Calculations on YMnVSi2 (space group I-4m2) with PBEsol (remark: doubtful) yield a density of states within about 0.4 eV of the Fermi level of 0.747 states/eV per atom, a spin polarisation near the Fermi level of 4.27 % and a largest spin moment on one atom of 1.529 μB.
Calculations on VMo4GeSi2 (space group C2/c) with HSE06 yield a density of states within about 0.4 eV of the Fermi level of 0.401 states/eV per atom.
With rSCAN, we obtain for Pt substituting for Rh in NbRh3 (space group Pm-3m) (16.7% Pt) (remark: doubtful: the average over energy may be far from the value at the Fermi level itself, and can even change the other way) a density of states within about 0.4 eV of the Fermi level of 0.591 states/eV per atom.
Calculations on the point defect Nb_V (site 2 of 2) in V-Mo-Rh compound V4MoRh5 (space group P4/mmm) (Nb doping level: 25%) with r2SCAN yield a density of states within about 0.4 eV of the Fermi level of 0.925 states/eV per atom.
Calculations on Al4YLaCa2Si4 (space group C2/m) with PBEsol yield a density of states within about 0.4 eV of the Fermi level of 0.420 states/eV per atom, a shear modulus (Hill average) of 50.92 GPa, a Young's modulus (Hill average) of 122.8 GPa, a highest zone-centre vibration of the computed cell of 457.8 cm⁻¹, an energy of mixing from CaLaAl2Si2 and CaYAl2Si2 in the P-3m1 structure of 4.645 meV/atom and a Poisson's ratio (Hill average) of 0.206.
Calculations on the point defect Pd_Ge in CuAl2-type iron digermanide (1 out of 16) with PBEsol yield a density of states within about 0.4 eV of the Fermi level of 0.557 states/eV per atom, a spin polarisation near the Fermi level of -24.27 %, a net spin moment of the cell of 9.461 μB and a largest spin moment on one atom of 1.340 μB.
Calculations on a neutral Pd vacancy in PdRh2Se4 (space group I41/amd) (28-atom cell) with LDA yield a density of states within about 0.4 eV of the Fermi level of 0.568 states/eV per atom.
With HSEsol, we obtain for the La-Pd-Rh-Hg compound LaPd3RhHg (space group R3m) a density of states within about 0.4 eV of the Fermi level of 0.373 states/eV per atom.
With PBEsol, we obtain for the neutral point defect V_Pt (7-fold site) in Ba-Pt-Pd compound Ba3Pt7Pd2 (space group C2/m) (36-atom supercell) a density of states within about 0.4 eV of the Fermi level of 0.538 states/eV per atom.
With r²SCAN+D3(BJ)-ATM, we obtain for La2SeS (space group P4/mmm) a density of states within about 0.4 eV of the Fermi level of 0.518 states/eV per atom and an energy of mixing from LaS and LaSe in the Fm-3m structure of 19.76 meV/atom.
With HSE06, we obtain for Sc2IrPd3Si4 (space group P-4m2) a density of states within about 0.4 eV of the Fermi level of 0.318 states/eV per atom.
With r2SCAN, we obtain for the point defect Pt_Ni (site 1 of 3) in Co-Ni-Cu compound Co4Ni3Cu3 (space group P3m1) (Pt doping level: 16.7%) a density of states within about 0.4 eV of the Fermi level of 0.805 states/eV per atom, a spin polarisation near the Fermi level of -62.91 %, a net spin moment of the cell of 17.61 μB and a largest spin moment on one atom of 1.987 μB.
Calculations on the point defect Mn_Cr in palladium chromium telluride (PdCr2Te4) (space group I4_1/amd) (1 out of 8) with r2SCAN yield a density of states within about 0.4 eV of the Fermi level of 0.473 states/eV per atom, a spin polarisation near the Fermi level of -3.47 %, a net spin moment of the cell of 22.59 μB and a largest spin moment on one atom of 3.798 μB.
Calculations on the point defect C_B (site 1 of 3) in niobium vanadium molybdenum boride (NbVMo2B4) (space group Amm2) (1 out of 12) with PBEsol yield a density of states within about 0.4 eV of the Fermi level of 0.424 states/eV per atom.
With HSE06, we obtain for the point defect Pb_Bi in Zr-Cu-Bi compound Zr6CuBi2 (space group P-62m) (Pb doping level: 16.7%) a density of states within about 0.4 eV of the Fermi level of 0.617 states/eV per atom.
With r2SCAN, we obtain for a neutral V vacancy (site 1 of 2) in TiV5Sb2 (space group P-4m2) (32-atom cell) a density of states within about 0.4 eV of the Fermi level of 0.955 states/eV per atom.
With AM05, we obtain for In3SbSe2 (space group I4/mmm) (remark: doubtful) a density of states within about 0.4 eV of the Fermi level of 0.305 states/eV per atom.
Calculations on V6AlSn (space group Pm-3) with PBEsol yield a density of states within about 0.4 eV of the Fermi level of 1.403 states/eV per atom.
Calculations on neutral antisite vanadium on the Pd sublattice (next to 8 Pd, 3 Pt and 1 V) in V-Pt-Pd compound VPt2Pd6 (space group Fmmm) (27-atom supercell) with r2SCAN yield a density of states within about 0.4 eV of the Fermi level of 0.947 states/eV per atom.
Calculations on the point defect Fe_Ir (site 2 of 2) in Ti-Cr-Ir compound TiCrIr6 (space group P-6m2) (1 out of 18) with r2SCAN yield a density of states within about 0.4 eV of the Fermi level of 0.655 states/eV per atom, a spin polarisation near the Fermi level of 13.90 %, a net spin moment of the cell of 5.365 μB and a largest spin moment on one atom of 3.058 μB.
Calculations on the neutral point defect V_W in tungsten titanium molybdenum telluride (W2TiMoTe8) (space group P-6m2) (36-atom supercell) with HSE12s yield a density of states within about 0.4 eV of the Fermi level of 0.350 states/eV per atom.
With BEEF-vdW, we obtain for the neutral point defect Ga_Ge (site 3 of 3) in lanthanum copper gallium germanide (La2Cu3GaGe4) (space group P-4m2) (30-atom supercell) a density of states within about 0.4 eV of the Fermi level of 0.302 states/eV per atom.
Calculations on Sc5AsSe4 (space group Immm) with r2SCAN yield a density of states within about 0.4 eV of the Fermi level of 0.553 states/eV per atom.
Calculations on the point defect Cu_Cr in Cr-Ir compound Cr2Ir (space group Fd-3m) (1 out of 16) with PBEsol yield a density of states within about 0.4 eV of the Fermi level of 0.832 states/eV per atom.